First-principles data

TASK on r2SCAN geometries predicts that P-substituted ZnTe (F-43m, 1.56% P occupancy on the Te site, 2.8×10²⁰ cm⁻³) (periodically arranged neutral impurities, cell dimensions from r2SCAN+rVV10 for the undoped crystal, no spin-orbit interaction) (remark: not checked against measurements) has a calculated band gap of the pristine host of 2.624 eV.

r2SCAN predicts that GaP (F-43m) with Se on 1.56% of the P sites (3.9×10²⁰ cm⁻³) (periodic array of neutral dopants, at the undoped r2SCAN lattice, no spin-orbit coupling) (remark: not checked against measurements) has a calculated band gap of the pristine host of 1.851 eV.

HSE06 on r2SCAN geometries gives heavily rhenium-doped β-Ga2O3 (C2/m) with dopants occupying 8.33% of the gallium sites (3.2×10²¹ atoms/cm³) (uncharged dopants in a regular array, each next to 6 oxygen atoms, r2SCAN lattice as before doping, SOC ignored) (remark: not checked against measurements) a calculated band gap of the pristine host of 4.151 eV.

r2SCAN on r2SCAN+rVV10 geometries gives 2H-WSe2 (P63/mmc) with O on 6.25% of the Se sites (2.0×10²¹ cm⁻³) (bulk layered crystal, periodic array of neutral dopants, at the undoped r2SCAN+rVV10 lattice, no spin-orbit coupling) (remark: not checked against measurements) a calculated band gap of the pristine host of 1.136 eV.

r2SCAN predicts that InAlP2 (P-4m2) with C on 1.56% of the P sites (3.4×10²⁰ cm⁻³) (ordered alloy, periodic array of neutral dopants, at the undoped r2SCAN lattice, no spin-orbit coupling) (remark: not checked against measurements) has a calculated band gap of the pristine host of 1.920 eV.

r2SCAN gives AlAs (space group F-43m) doped with Ge to 1.4×10²¹ cm⁻³ (6.25% substitution of Al) (periodic charge-neutral doping, pristine r2SCAN lattice constants, SOC not included) (remark: not checked against measurements) a calculated band gap of the pristine host of 1.807 eV.

LAK on r2SCAN geometries predicts that SiGe (F-43m) with Be on 1.56% of the Si sites (3.7×10²⁰ cm⁻³) (ordered alloy, periodic array of neutral dopants, at the undoped r2SCAN lattice, no spin-orbit coupling) (remark: not checked against measurements) has a calculated band gap of the pristine host of 1.111 eV.

r2SCAN on r2SCAN+rVV10 geometries gives 2H-MoSe2 (space group P63/mmc) with Sb replacing 1% of the Se atoms (3.2×10²⁰ cm⁻³) (bulk layered structure, periodically repeated neutral impurities, r2SCAN+rVV10 lattice of the pure host, spin-orbit coupling not included) (remark: not checked against measurements) a calculated band gap of the pristine host of 0.998 eV.